{"formula": "trigonal LiCu3Ga2", "sg": "P-3m1", "xc": "r2SCAN", "calculated density [g/cm³]": 7.34, "cohesion energy [eV/atom]": 3.32, "Fermi-level density of states [per eV per atom]": 0.204}
{"formula": "Na2Al4O7", "sg": "P-31m", "xc": "r²SCAN+rVV10", "calculated density [g/cm³]": 3.34, "decomposition energy ΔE_d (compound minus competing phases) [meV atom⁻¹]": 40, "cohesion energy [eV/atom]": 5.87}
{"formula": "cubic NaHg3", "sg": "Pm-3m", "xc": "r2SCAN", "calculated density [g/cm³]": 10.47, "decomposition energy ΔE_d (compound minus competing phases) [meV atom⁻¹]": 15, "cohesion energy [eV/atom]": 0.82, "Fermi-level density of states [per eV per atom]": 0.29}
{"formula": "tetragonal YSnTe", "sg": "P4/nmm", "xc": "r2SCAN", "calculated density [g/cm³]": 6.55, "cohesion energy [eV/atom]": 4.33, "Fermi-level density of states [per eV per atom]": 0.442}
{"formula": "orthorhombic SrNpN3", "sg": "Ibam", "xc": "r2SCAN", "calculated density [g/cm³]": 8.19, "decomposition energy ΔE_d (compound minus competing phases) [meV atom⁻¹]": 14, "cohesion energy [eV/atom]": 5.27}
{"formula": "orthorhombic tantalum oxytrifluoride", "sg": "Imm2", "xc": "r²SCAN+rVV10", "calculated density [g/cm³]": 6.69, "decomposition energy ΔE_d (compound minus competing phases) [meV atom⁻¹]": 55}
{"formula": "monoclinic K2Zn2AlAs3", "sg": "Pm", "xc": "r2SCAN", "calculated density [g/cm³]": 3.87, "decomposition energy ΔE_d (compound minus competing phases) [meV atom⁻¹]": -7, "cohesion energy [eV/atom]": 2.72}
{"formula": "tetragonal BaHgSbF", "sg": "P4/nmm", "xc": "r²SCAN+rVV10", "calculated density [g/cm³]": 7.87, "decomposition energy ΔE_d (compound minus competing phases) [meV atom⁻¹]": 7, "cohesion energy [eV/atom]": 3.58, "Fermi-level density of states [per eV per atom]": 0.14}
{"formula": "tetragonal PtAl5", "sg": "I4/mcm", "xc": "r2SCAN", "calculated density [g/cm³]": 5.44, "decomposition energy ΔE_d (compound minus competing phases) [meV atom⁻¹]": 36, "cohesion energy [eV/atom]": 4.39, "Fermi-level density of states [per eV per atom]": 0.17}
{"formula": "MgTiB4", "sg": "P6/mmm", "xc": "r2SCAN", "calculated density [g/cm³]": 3.53, "cohesion energy [eV/atom]": 5.81, "Fermi-level density of states [per eV per atom]": 0.131}
{"formula": "orthorhombic CsRb2(BH4)3", "sg": "Imm2", "xc": "PBE0", "calculated density [g/cm³]": 1.85}
{"formula": "Ti2NbGa", "sg": "Cmcm", "xc": "r2SCAN", "calculated density [g/cm³]": 6.55, "cohesion energy [eV/atom]": 5.02, "Fermi-level density of states [per eV per atom]": 0.78}